formula; space group; case; functional; remark; result
α-GaN; -; vacancy on the gallium sublattice complexed with tin at the gallium position, spin magnetic moments of 2 and 1 μB in charge states 0 and -1, respectively; HISS + one-dimensional multiphonon theory with HSE06 coupling; "from an extrapolated curve; other routes probably dominate; such values missed their lab check badly, and real capture can be far faster"; "direct multiphonon capture cross-section at 300 K (electron capture at charge 0) 7.3e-24 cm²; direct multiphonon capture cross-section at 300 K (hole capture at charge -1) 1.6e-19 cm²"
4H-SiC; -; cadmium at the silicon position, at a hexagonal (h) Si lattice site, total spin moment 2 μB in the 0 charge state and 1 μB in the -1 charge state; HISS + one-dimensional multiphonon theory with HSE06 coupling; "from an extrapolated curve; other routes probably dominate; such values missed their lab check badly, and real capture can be far faster"; direct multiphonon capture cross-section at 300 K (hole capture at charge -1) 5.7e-17 cm²
m-HfO₂; -; technetium at the hafnium position, spin magnetic moments of 3 and 2 μB in charge states 0 and -1, respectively; HSE06 + one-dimensional multiphonon theory; "from an extrapolated curve; depends on where the coupling is taken; such values missed their lab check badly, and real capture can be far faster"; "direct multiphonon capture cross-section at 300 K (electron capture at charge 0) 1.2e-16 cm²; direct multiphonon capture cross-section at 150 K (electron capture at charge 0) 8.3e-17 cm²; direct multiphonon capture cross-section at 450 K (electron capture at charge 0) 2.4e-16 cm²; direct multiphonon capture coefficient at 300 K (electron capture at charge 0) 1.1e-09 cm³/s; activation energy of the capture cross-section near 300 K (electron capture at charge 0) 0.03 eV"
α-quartz SiO₂; P3₂21, no. 154; scandium at the silicon position, N↑ − N↓ equivalent to 2 μB at q = +1 and 1 μB at q = 0, higher-lying local minimum at q = +1; HISS + one-dimensional multiphonon theory with HSE06 coupling; "the same atoms are lower as another defect; the carrier changes its orbital on the way; from an extrapolated curve; such values missed their lab check badly, and real capture can be far faster"; direct multiphonon capture cross-section at 300 K (hole capture at charge 0) 5e-15 cm²